HSE06 hybrid DFT gives orthorhombic DyY2PdIn5 (space group Amm2, orthorhombic) a magnetization M of 0.6 μ_B/atom.
HSE06 hybrid DFT predicts that the (001) surface of MnCo8 (space group I4/mmm) (3.5 Å film) (remark: doubtful: the cells may be in different spin or electronic states, so their differences needn't come from the stated change) has a magnetization M of 2.2 μ_B/atom.